Compound & Symmetry & Functional & G [GPa] & Young's modulus [GPa] \\
\hline
trigonal V₂Sc₅BeLiN₈ & P3m1 & r2SCAN meta-GGA & 156 & 378 \\